Simulation summary

LDA gives Ge substituting for Hg in HgTe in P3221 (1 in 12) a calculated widest gap in the density of states around E_F of 0.570 eV and a calculated highest occupied to lowest unoccupied eigenvalue gap of 0.570 eV. As measured, undoped HgTe (phase not stated) has a band gap of 0.0 eV (zero-gap material). r2SCAN predicts that the (110) surface of AgMg₄Sc₃ in No. 123 (film thickness 7.4 Å) has a vacuum work function of 3.9 eV. rVV10 predicts that a sheet of SiSe in Cmc21 (2 layers) has a calculated energy gap of 0.6 eV. r2SCAN predicts that BPt₃ in No. 17 has a unit cell dimension a of 3.830 Å, a cell parameter along the b axis of 7.256 Å and a lattice parameter c of 3.966 Å. LDA predicts that Cd₂MgSTe₂ in No. 71 has an atomic volume of 24 Å^3/atom. HSE06 predicts that a B_O center in CIn₂OY₆ in No. 225 (1 in every 4 substituted) has a substitution energy of 5.6 eV. r2SCAN predicts that the (110) surface of Rh₄Sc in No. 87 (film thickness 12.9 Å) has a vacuum work function of 4.7 eV. sX-LDA predicts that a neutral Se vacancy (site 2 of 2) in AgSe2O5 in P-1 (32-atom cell) (remark: doubtful: the cells may be in different spin or electronic states, so their differences needn't come from the stated change) has a calculated widest gap in the density of states around E_F of 1.486 eV and a calculated highest occupied to lowest unoccupied eigenvalue gap of 0.779 eV. HSE06 gives a Va_Si[0] center (site 3 of 5) in CSi₄ in No. 44 (simulation box of 30 atoms) a mean density of states in a window of roughly ±0.4 eV centred on E_F of 0.043 states/eV per atom. LDA gives the (101) surface of scheelite-type BiF₄Li (film thickness 14.3 Å) an EA of 2.2 eV. SevenNet-l3i5 (machine-learned potential) gives the (010) surface of ordered Si₀.₅Ge₀.₅O₂ in No. 65 (film thickness 9.2 Å) a surface energy σ of 1.1 J/m². SG4 predicts that Au₂PdPt₃Zn₂ in No. 107 has a mean density of states in a window of roughly ±0.4 eV centred on E_F of 0.421 states/eV per atom. r2SCAN gives a neutral Al vacancy (site 1 of 3) in TiRu6Al5 in I4/mmm (24-atom cell) a mean radial displacement of the defect's first coordination shell (positive outward) of -0.050 Å and a displacement d_max of the most displaced host atom of 0.075 Å. r2SCAN+SOC gives a Va_S[0] center (3-fold site) in AlS₈Ta₄ in No. 119 (simulation box of 26 atoms) a mean density of states in a window of roughly ±0.4 eV centred on E_F of 0.318 states/eV per atom. HSEsol predicts that the (10-10) surface of Sc3Ru2Ir in P-3m1 (11.7 Å film) has a mean density of states in a window of roughly ±0.2 eV centred on E_F of 0.401 states/eV per atom. r2SCAN+D3(BJ) gives ordered Hg₀.₄Zn₀.₆Se₀.₄Te₀.₆ in No. 8 a calculated widest gap in the density of states around E_F of 0.319 eV and a calculated highest occupied to lowest unoccupied eigenvalue gap of 0.319 eV.